First-principles data

formula & symmetry & case & method & remark & result \\
\hline
amorphous oxide of Ga and Zn in the atomic ratio 2:1 & - & Zn atom (bonded to 5 O; to 4 O without the defect; 2.36 Å from the defect) at interstitial H (charge +1; as a hydroxyl; nearest metals Zn at 2.4 Å, Ga at 2.4 Å, Ga at 2.5 Å, Zn at 2.6 Å and Ga at 2.7 Å) & HSE06 on r2SCAN geometries & such values missed their lab check; a learned potential made the glass & QCC C_Q for Zn-67 -14.9 MHz \\
Ni2Si & Pnma & Ar migration by the interstitial mechanism, at rest Ar takes a site of Si and pushes that atom out, in the slowest direction, along [001] & r2SCAN+rVV10 + harmonic transition-state theory on rescaled r2SCAN geometries and vibrations & not checked against measurements; the whole cell distorts with the interstitial, so it may depend much on the cell's size; the small cell strains the interstitial, raising its energy; the small cell strains the saddle, raising its energy; one hop wasn't confirmed by a DFT saddle, so a barrier may be higher; a lower path may have been missed; most of the impurity would be trapped at vacancies, so a measured diffusivity would be lower; reaching this path from the most stable site may cost more & log₁₀ D (D in m²/s) at 100 °C -21.1; log₁₀ D (D in m²/s) at 400 °C -14.9; log₁₀ D (D in m²/s) at 800 °C -12.0; effective activation energy of diffusivity, −kB d(ln D)/d(1/T), at 400 °C 1.03 eV; log10 D0 (D0 in m²/s, T = 400 °C) -7.2 \\
gas-phase dissociative ionization e⁻ + NbO(OH)(OiPr)2 → NbO(OiPr)2⁺ + OH + 2 e⁻ & - & - & B2GP-PLYP-D3(BJ)//ωB97X-D3(BJ) & not checked against measurements & thermochemical threshold at 0 K 11.85 eV \\
a-In–Ga–Zn–O with cation ratio In:Ga:Zn = 1:3:6 & - & O atom (bonded to 1 Ga and 2 Zn; 3.61 Å from the defect) at an O vacancy holding one H (charge +1; as H on metal; the missing O was bonded to 2 Ga and 1 Zn; nearest metals Ga at 1.8 Å, Ga at 1.8 Å, Zn at 2.6 Å, Zn at 3.2 Å and Ga at 3.4 Å) & DFT (r2SCAN) & such values missed their lab check; a learned potential made the glass & C_Q (e²qQ/h) of ¹⁷O 4.27 MHz; asymmetry ηQ of the quadrupole coupling tensor 0.12 \\
GaSb & F-43m, #216 & Ga recoil, bonded to 4 Sb, 144-atom cell at 0 K, kicked along [-1 0.15 0.55], 46° from pointing at a bonded neighbour, on a line that passes 1.2 Å from the Sb atom 4.9 Å ahead & r2SCAN molecular dynamics & not checked against measurements; the atoms were still rearranging at a trajectory's end; from the kinematics of one head-on collision with a free atom & minimum incident Xe ion energy to transfer the threshold displacement energy (any surviving defect) 26.2 eV; minimum electron kinetic energy to reach the recoil threshold for any residual lattice damage 504 keV \\
pristine (10-10) surface of wurtzite ZnO & - & ordered monolayer of the carboxylic acid C12H25NO2 (R-COOH → RCOO* + H*, R = 11-aminoundecyl, H* on a surface anion), 2.98 molecules per nm², 1 per cell & BEEF-vdW on rev-vdW-DF2 geometries & this kind of calculation missed its lab check; such changes were mostly too negative & work function change upon coating (vacuum level shift, no band bending) -0.39 eV \\
reaction Co(acac)2* → Co(CH3C(O)CHC(CH2)O)(acac)* + H* on Al/Co-terminated CoAl(110) & - & acac: acetylacetonate & harmonic transition-state theory on RPBE//rev-vdW-DF2 & the program warned about an electronic state & log10 kb (s⁻¹ per site, unit coverages) at 300 °C 0.4; common logarithm of the reaction probability per molecule striking the surface from the gas at 300 °C -15.9 \\
2H-AlN & - & Cd_Al defect, charge +1, spin 1, about C1 symmetry, nucleus: Cd with 4 N at 2.08 to 2.23 Å, part of the defect, 2.2 Å from the atom with the most spin & r2SCAN on HSE06 geometries & the isotropic part lacks core polarization & isotropic part of the hyperfine interaction with cadmium-111 379 MHz; axial hyperfine parameter b of ¹¹¹Cd (defined by A∥ = a + 2b) 21.5 MHz \\
GaInTe3 quintuple layer of α-In2Se3 type (Te-In-Te-Ga-Te from the top) & - & the polar form is the one with its fourfold metal below, in a form with the polarity reversed, on its own relaxed lattice & DFT (r2SCAN) & not checked against measurements; the gap closes away from the polar form, so it's sensitive to the k-mesh & E − E_polar 380.44 meV per 5-atom cell \\
amorphous oxide of Ga and Zn in the atomic ratio 1:2 & - & Zn atom (bonded to 4 O; 3.87 Å from the defect) at an O vacancy holding two H (charge 0; as two H on metals; the missing O was bonded to 4 Zn; nearest metals Zn at 1.6 Å, Zn at 1.8 Å, Zn at 2.3 Å, Zn at 2.6 Å and Zn at 3.4 Å) & DFT (r2SCAN) & such values missed their lab check; a learned potential made the glass & QCC C_Q for Zn-67 27.0 MHz; asymmetry ηQ of the quadrupole coupling tensor 0.07 \\
β-Si3N4 & - & Si_N-C_N associate, in its lowest form at each charge & hybrid DFT (HSE06) & the pair may not be bound; its two charges lie on unlike sites or axes; not checked against measurements & transition level (0/2-) above Ev 4.54 eV; pressure coefficient of the energy separation from the VBM up to the (0/-2) level -8 meV/GPa; pressure coefficient of EC − ε(0/-2) 22 meV/GPa \\
Q³ α-cristobalite SiO2(101) surface (4.9 SiOH nm⁻²) & - & band of the Si-O stretch of O bonded to Ge and Si (mixed with the Ge-O stretch of O bonded to Ge and Si; one mode per cell) at the reacting site after the step Ge-O-H* + HfCl4 → Ge-O-HfCl3* + HCl (earlier: GeCl4 binds at O-H and loses Cl as HCl, then H2O replaces the grafted group's Cl with OH, releasing HCl (three times)), 1.6 nm² cell & DFT-PBEsol & not checked against measurements; the product may have lower forms & infrared band strength per cell for out-of-plane polarisation 240 km/mol \\
ZB GaAs & - & H_i-Ga_As associate, net spin 0 μB at charge +1 and 1 μB at charge 0 & DFT (r2SCAN) & the spin is unsure; such energies were too low in their lab check & Eem for electron capture at q = +1 (vertical, if radiative) 0.85 eV; vertical absorption energy for exciting a valence band electron to the defect at charge +1 0.10 eV \\
Cl adsorbed on clean In0.5Ga0.5As(110), coverage 16.5 nm⁻² & - & reaction 1/2 Cl2(g) → Cl(surface), 1.46 nm² cell & r2SCAN+rVV10 & this method missed its lab check on metals; a rebuilt layer, which a real surface needn't reach; the alloy is an ordered stand-in & ΔEr averaged over coverage from 0 to this value -1.59 eV; ΔEr averaged over the coverage interval starting at 12.3 nm⁻² and ending at this coverage -1.34 eV \\
Sr5Ti4O13:Ca (Ruddlesden-Popper structure, 1 Ca in place of Sr per 2 f.u.) & - & stress-free, space group P1, the ideal Ruddlesden-Popper cell's axes a ≤ b & DFT (LDA) & not checked against measurements & cell length a 3.847 Å; lattice constant b 3.855 Å; lattice parameter c 35.232 Å; V/f.u. 261.24 Å^3; mean metal–anion–metal bridging angle between octahedra 171.5 deg; maximum lattice angle deviation from 90° 0.2 deg \\
ZnO:V (P6₃mc) with [V] = 5.9×10²⁰ cm⁻³ (1.39% of Zn sites) & - & periodic array of neutral dopants, at the undoped r2SCAN lattice, no spin-orbit coupling & LAK on r2SCAN geometries & not checked against measurements & V d-band center (minority spin, in the conduction band) relative to the valence band maximum 4.70 eV; lowest energy of the minority-spin V d-like level lying in the conduction band, measured from the valence-band maximum 4.37 eV; upper band edge of the V d level (minority spin) in the CB above the VB edge 4.95 eV; electron occupancy of the spin-down (minority) V d level in the conduction band 0.0 %; V character of the minority-spin V d resonance in the conduction band 62 % \\